DFT results

InP [F-43m] (under (110)[1-10] shear, all other stress components relaxed) was studied in r²SCAN, where its In-P bond length (most elongated bond of this type) under a shear strain of 17.5% equals 2.567 Å, its In-P bond length (most elongated bond of this type) under a shear strain of 21% equals 2.571 Å, its In-P bond length (most elongated bond of this type) under a shear strain of 24.5% equals 2.575 Å, its In-P bond length (most elongated bond of this type) under a shear strain of 28% equals 2.580 Å, its In-P bond length (most elongated bond of this type) under a shear strain of 31.5% equals 2.585 Å and its In-P bond length (most elongated bond of this type) under a shear strain of 35% equals 2.591 Å.